Calculated properties

Within r2SCAN+rVV10, a surface W atom (bonded to 10 W, and to Hf of the adsorbate; level with the adsorbate-free surface's top heavy atom) beside the adsorbed product of the step Hf(NMe2)4 → Hf(NMe2)3* + NMe2* on clean W(110) surface (0.88 nm⁻² coverage) (remark: the product may have lower forms) is found to have a lower end of the W–W bond-length range of 2.69 Å, a length of the longest tungsten–tungsten bond of 3.23 Å and a r(W_surf–Hf_ads) of 2.82 Å.